amorphous indium gallium zinc oxide with an atomic ratio of In:Ga:Zn = 10:1:1, O atom (neighbours In at 2.16 Å (which has 6 O), In at 2.19 Å (5 O), In at 2.21 Å (5 O), In at 2.41 Å (6 O); 1.77 Å from the defect) at an O vacancy (charge +2; the missing O was bonded to 3 In; nearest metals In at 1.7 Å, In at 2.3 Å, In at 2.4 Å, In at 3.1 Å and In at 3.3 Å) by HSE06 on r2SCAN geometries (remark: such values missed their lab check; a learned potential made the glass; includes a lasting rearrangement of the glass) -> ¹⁷O quadrupolar coupling constant C_Q 2.80 MHz, quadrupolar asymmetry parameter η_Q 0.71
the gas-phase dissociative ionization e⁻ + OsCp → Os + Cp⁺ + 2 e⁻ by ωB97M-V//ωB97X-D3(BJ) (remark: not checked against measurements; unsure, as CCSD(T) disagrees; a structure keeps a stray imaginary mode) -> reaction threshold energy from thermochemistry at 0 K 11.37 eV
cyclo[CCH2CH2CHCHCH2CH2CH]* + O* → cyclo[CCH2CH2CHCHCHCH2CH]* + OH* on Rh(211) by harmonic transition-state theory on rev-vdW-DF2 (remark: this method missed its lab check on barriers; a lower path, on which other bonds change too, may exist) -> base-10 logarithm of the per-site forward rate constant in s⁻¹ at 200 °C and unit coverages -2.5, base-10 logarithm of the per-site forward rate constant in s⁻¹ at 300 °C and unit coverages 0.1, base-10 logarithm of the per-site forward rate constant in s⁻¹ at 400 °C and unit coverages 1.9, log10 of the site-normalized backward rate constant in s⁻¹ at unit coverages, 300 °C -3.6
thermal ALD of RhSi on Si-terminated MnP-type RhSi(011) (axes b < a < c) from Rh(Me-amd)(CO)2, then SiCl4, then H2, doses: 10 Pa for 2 s then 100 Pa for 10 s then 100 Pa for 10 s, with 5 s purges, Me-amd: N,N'-dimethylacetamidinate by a mean-field microkinetic model on r2SCAN+rVV10//rev-vdW-DF2 (worse than guessing on published processes) (remark: this model missed its lab check; growth from the precursor alone may be false; the precursor already loosens a ligand as it lands; the model has no sink for the precursor's carbon, so any that stays limits growth; no growth of RhSi, with solid Si3N4 favoured; that may be false, as this functional puts deposition too far uphill) -> net areal density of Rh atoms added per cycle at 100 °C 0.00 atoms/nm², net areal density of Si atoms added per cycle at 100 °C 0.00 atoms/nm²
gaseous W(OMe), name: methoxotungsten by ωB97M-V//ωB97X-D3(BJ) (remark: a ground state's spin is unsure) -> ground-state 2S + 1 value 4
wurtzite AlN doped with Zr (6.25% of cation sites), charge-compensated by cation vacancies (2.08% of cation sites), (0001) thin film under -2% biaxial strain, one quasirandom Al44Zr3N48 supercell by r2SCAN+rVV10 -> effective number of nearest neighbors of Al 4.0, mean bond length around Al 1.874 Å, effective number of nearest neighbors of Zr 3.9, mean bond length around Zr 2.034 Å, effective number of nearest neighbors of N 3.9, mean bond length around N 1.880 Å
o-phase Hf0.5Zr0.5O2(100) on an amorphous SiO2 layer, Zr atom (bonded to 7 O at 1.97 to 2.54 Å; 2.2 Å from the defect's centre; 1.3 Å into the orthorhombic Hf0.5Zr0.5O2 from the interface) at an O vacancy (charge +2; 0.4 Å into the orthorhombic Hf0.5Zr0.5O2 from the interface) in a stack by HSE06 (remark: one small model of the interface; the alloy is an ordered stand-in; atoms move off their sites) -> ground-state intrinsic atomic orbital charge q_IAO of Zr 1.60 e
short-circuited Rh(001)/KNbO3(001)/Rh(001) capacitor with a tetragonal P4mm film, 17 cation planes thick, ending in KO, fcc Rh strained to fit the film, abrupt single-domain model by TASK on r2SCAN+rVV10 geometries (remark: the same calculation in r2SCAN+rVV10 missed its lab check; a band edge is near the Fermi level in r2SCAN+rVV10, so carriers may spill into the film; includes any change in the interface's bonding) -> n-type SBH difference between polarization states (away from minus toward the electrode) 0.70 eV
rhombohedral ZrCo3B2 [R-3m, rhombohedral], at the r2SCAN equilibrium geometry by PBEsol + Boltzmann transport with a constant mean free path (remark: the same calculation in r2SCAN missed its lab check; so anisotropic that a polycrystal's value can lie far from the mean) -> low-field ordinary Hall constant at 295 K for a field applied along the a direction (positive if hole-like) 3.95 ×10⁻¹⁰ m³/C, low-field ordinary R_H (295 K, H ∥ c) -2.29 ×10⁻¹⁰ m³/C, directional mean of the ordinary Hall coefficient for ω_cτ ≪ 1 at 295 K (R_H < 0 for electrons) 1.87 ×10⁻¹⁰ m³/C
ZrO2:Sc (Pca2₁, 6.25% cation-site substitution, 1.56% of O sites vacant for charge balance), (111) layer under equibiaxial strain of +2%, one Zr30Sc2O63 special quasi-random cell, domain-wall-free switching through Pbcm with oxygen displaced across the cation layers by r²SCAN (remark: not checked against measurements) -> ferroelectric switching energy barrier 156.5 meV per formula unit, ΔE(reversed − initial), same dopant site occupancy -3.1 meV per formula unit, spontaneous polarization P_s (half the switched charge along c) 72.0 μC cm⁻²
(001) SnF4, reaction Sn* + F* + Al(CH3)3(g) → Sn(CH3)* + AlF(CH3)2(g) at a top Sn atom (originally bonded to 6 F), 1.65 nm² surface cell by ωB97M-V//r2SCAN+rVV10 (remark: not checked against measurements) -> ligand uptake energy (negative = exothermic) -2.08 eV
Si dangling bond backed by two Si and one Ge near the interface of the HfO2/SiO2 stack on Si0.5Ge0.5(001) strained to Si, 0.6 Å into the Si0.5Ge0.5 from interface 4, the lower (001) face of Si0.5Ge0.5 against SiO2, total charge 0, reaction: Si• + H2 → Si-H + H by HSE06 + transition-state theory with a kT/h prefactor (remark: one path at one site in one model; the released atom ends up bonded, not free; more than one step, with one saddle converged; the products have a lower arrangement; this method missed its lab check) -> log10(k_rev/s⁻¹) with zero-point energy correction at 125 °C 5.0, log10(k_rev/s⁻¹) with zero-point energy correction at 400 °C 8.5
reaction Ru(CH2CHCHCH)(PhEt)* → Ru(PhEt)* + CH2CHCHCH* on Ru(10-15), PhEt: ethylbenzene by r2SCAN+rVV10//rev-vdW-DF2 (remark: the same calculation in rev-vdW-DF2 missed its lab check) -> forward activation barrier from the adsorbed reactant 0.50 eV
isolated neutral K–Sc diatomic system, zero of energy at infinitely separated atoms, lowest electronic state obtained by scalar-relativistic PBE0 (remark: not checked against measurements) -> energy relative to the separated atoms at R = 0.5 Å 876.4 eV, energy relative to the separated atoms at R = 0.6 Å 530.2 eV, energy relative to the separated atoms at R = 0.7 Å 331.9 eV, energy relative to the separated atoms at R = 0.8 Å 204.8 eV, energy relative to the separated atoms at R = 0.9 Å 129.6 eV, energy relative to the separated atoms at R = 1 Å 88.12 eV
gas-phase dipolar dissociation e⁻ + AlCl3(NH3) → AlCl3⁻ + NH3⁺ + e⁻ by B2GP-PLYP-D3(BJ)//ωB97X-D3(BJ) (remark: not checked against measurements) -> reaction threshold energy from thermochemistry at 0 K 10.31 eV
isolated neutral Be–Re diatomic system, zero of energy at infinitely separated atoms, lowest electronic state obtained by scalar-relativistic LDA (remark: not checked against measurements) -> energy relative to the separated atoms at R = 0.15 Å 8808.2 eV, energy relative to the separated atoms at R = 0.2 Å 4852.0 eV, energy relative to the separated atoms at R = 0.25 Å 2948.7 eV, energy relative to the separated atoms at R = 0.3 Å 1925.3 eV, energy relative to the separated atoms at R = 0.35 Å 1311.3 eV, energy relative to the separated atoms at R = 0.4 Å 915.7 eV